DFT results

DFT (r2SCAN) run on CoAl3 [P42/mnm] finished: states at the Fermi level per eV per atom of its element (Co 3d) = 0.38, states at the Fermi level per eV per atom of its element (Al 3p) = 0.12
DFT (r2SCAN) run on BaAgZn2 [Cmcm] finished: permittivity at 633 nm (ε1) = -6.8, permittivity at 633 nm (ε2) = 13
DFT (r2SCAN) run on NaAmIrH6 [F-43m] finished: net magnetic moment = 0.8 μB per atom
DFT (r2SCAN) run on Y2ScIn2 [P4/mbm] finished: electrons per atom (filled shells, In 5p) = 2.6, band centre from the Fermi level (filled shells, In 5p) = -1.52 eV